Calculated properties

HSE06+D3(BJ) run on TiNb3S8 [P-3m1], biaxially strained by -3% in the (0001) plane, cell otherwise fixed finished: theoretical electronic band gap = 0.00 eV
r2SCAN+D3(BJ) run on Au5Al [P4/mmm], -0.8% biaxial strain in the (001) plane finished: theoretical electronic band gap = 0.00 eV
MACE-MPA-0 (machine-learned potential) run on MgCu2TiSe4 [I-4] finished: heat of formation = -0.72 eV atom⁻¹
HSE06+D3(BJ) run on VSn4Te10 [P-3m1], uniaxial [11-20] strain of -1% finished: theoretical electronic band gap = 0.00 eV